We ran DFT-PBE on SrCaCu2Sb2 (P-3m1) (+2% uniaxial strain along [0001], other dimensions held) and found that its ΔE vs. the undeformed cell is 1.796 meV atom⁻¹ and its uniaxial tensile stress (negative in compression) is 1.171 GPa.

We ran DFT-PBE on ZnHg2Pb3Te6 (P3m1, trigonal) and found that its mass per unit volume is 6.362 g cm⁻³, its mean distance to the closest neighbouring atom is 2.909 angstrom, its lattice parameter a is 4.605 angstrom, its lattice parameter c is 26.35 angstrom and its mean Pb-site bond distance (CN = 4) is 3.172 angstrom.

When TaK2SbO6 (Fm-3m, cubic) is calculated with DFT-PBE, the me* is 0.34 m_e.

We ran DFT-PBE on K2NiF4-type HfSr2O4 ((100) biaxial strain, ε = +1.6%) and found that its lattice parameter c is 13.03 angstrom, its mass per unit volume is 6.230 g cm⁻³, its mean distance to the closest neighbouring atom is 2.193 angstrom, its shortest Sr nearest-neighbour distance is 2.466 angstrom, its longest Sr bond length in the first coordination shell is 2.466 angstrom and its relative change in the (100) interplanar spacing is -0.670 %.

When a 2D slab of bismuth telluride chloride (uniaxial Δa/a0 = -0.8%, with a the shortest lattice vector) is calculated with HSE06+D3(BJ) (remark: doubtful), the electron affinity is 3.80 eV.

We ran DFT-PBEsol on Ga3InN2As2 (Pm, monoclinic) (+2.25% (001) biaxial strain, out-of-plane dimension fixed) and found that its D(E) averaged from about 0.2 eV below to about 0.2 eV above EF is 0.116 states/eV per atom, its ΔE vs. the undeformed cell is 12.10 meV atom⁻¹ and its average of the two in-plane principal stresses (tension taken as positive) is 4.779 GPa.

We ran DFT (LDA) on ZrTa4C5 (C2/m) (+2.4% biaxial strain in the (001) plane, other dimensions held) and found that its D(E) averaged from about 0.2 eV below to about 0.2 eV above EF is 0.309 states/eV per atom.

We ran DFT-PBEsol on MgGeN2 (P3m1) (+2% biaxial strain in the (0001) plane) and found that its ΔE vs. the undeformed cell is 8.721 meV atom⁻¹ and its average of the two in-plane principal stresses (tension taken as positive) is 5.732 GPa.

We ran DFT-PBEsol on MnFeGa (P63/mmc) (remark: doubtful) and found that its total magnetic moment per atom is 1.43 μB per atom.

When CdMgZn2Te4 (Pmm2) (+1.5% uniaxial strain along [010]) is calculated with DFT-PBE, the ΔE vs. the undeformed cell is 0.979 meV atom⁻¹ and the uniaxial tensile stress (negative in compression) is 0.674 GPa.

When MoW3Se8 (Pmm2, orthorhombic) is calculated with PBE+D3(BJ) (remark: doubtful), the me* is 0.69 m_e.

We ran DFT (LDA) on In3Al3N4As2 (P3m1) and found that its D(E) averaged from about 0.4 eV below to about 0.4 eV above EF is 0.066 states/eV per atom.

When a 2D slab of SnSeTe (in the unit cell of WSeTe) is calculated with DFT-PBE, the calculated energy gap is 0.00 eV.

We ran GW (G0W0 from PBE) on Sc2Ni2SnTe (R3m) (at 3 GPa) and found that its calculated smallest valence-to-conduction band gap at the same k-point is 1.154 eV.

We ran LDA+SOC on GaBe3 (P-6m2, hexagonal) (remark: doubtful) and found that its ⟨vF⟩ is 11.74 10⁵ m/s.

When AuAgS (Cmcm, orthorhombic) ((001) biaxial strain, ε = -0.75%) is calculated with PET-OMat-S+D3(BJ) (machine-learned potential), the volume per atom is 19.6 A^3/atom.

We ran LAK on AuAsSSe (Amm2, orthorhombic) (P = 1 GPa) and found that its calculated energy gap is 0.00 eV.

We ran DFT-PBEsol on AlMoB3 (Cm, monoclinic) and found that its mean Mo-site bond distance (CN = 11) is 2.390 angstrom.

We ran PET-OMAD-S (machine-learned potential) on Sc5GaN6 (P-6m2) and found that its formation enthalpy is -1.67 eV/atom.

When Sn3C2Ge (Cmc21) is calculated with DFT-PBE, the formation enthalpy is 0.68 eV/atom.

We ran LDA (VWN) on GdRuNiSi2 (I-4m2) and found that its total magnetic moment per atom is 1.41 μB per atom.

When Sr2NbTiO6 (P4/mmm) is calculated with DFT-PBEsol, the volume per atom is 12.4 A^3/atom.

We ran Stillinger-Weber (force field) on Cd4Zn2SSe5 (P3m1) (-1.5% biaxial strain in the (0001) plane) and found that its ΔE vs. the undeformed cell is 4.701 meV atom⁻¹ and its average of the two in-plane principal stresses (tension taken as positive) is -2.003 GPa.

We ran DFT-PBE on Nb2SeS (P-6m2) and found that its frequency of the lowest Γ-point optical mode (negative values denote imaginary frequencies) is 143.1 1/cm.